[GGA-PBEsol] rhombohedral Al3Ga2InSbP5 (R3, rhombohedral): harmonic average of the effective mass of holes over crystal directions = 0.367 mₑ, alloy formation enthalpy from the R3 parent compounds InGa2Al3Sb6 and InGa2Al3P6 = 31.82 meV atom⁻¹
[r2SCAN meta-GGA] monoclinic Cs2GeSeTe (P21/m, monoclinic): harmonic average of the effective mass of holes over crystal directions = 0.523 mₑ
[r2SCAN+D3(BJ)] tetragonal Zr4O4Te3S (I4mm, tetragonal) (remark: doubtful): harmonic average of the effective mass of holes over crystal directions = 0.381 mₑ
[DFT-LDA] orthorhombic ordered Ba0.125Sr0.125Ca0.75Se (Imm2, orthorhombic): harmonic average of the effective mass of holes over crystal directions = 0.396 mₑ
[DFT-LDA] tetragonal InAg2BSe4 (I-4, tetragonal): harmonic average of the effective mass of holes over crystal directions = 0.630 mₑ
[r2SCAN-L] triclinic Na2Te2AsPO10 (P1, triclinic) (remark: doubtful): harmonic average of the effective mass of holes over crystal directions = 1.315 mₑ
[r2SCAN meta-GGA] orthorhombic YbCs2Br3Cl (Immm, orthorhombic) (remark: doubtful): harmonic average of the effective mass of holes over crystal directions = 2.424 mₑ
[r2SCAN meta-GGA] Cu4Hg2SiGeS4Se4 (P1) (remark: doubtful: the gap is so narrow that the bands may be inverted): harmonic average of the effective mass of holes over crystal directions = 0.190 mₑ